Computed values

Task: estimate the LDA+U result for S substituting for F in SrMnF6 [R-3m] (1 in 24).
Answer: largest spin moment on one atom 2.924 μB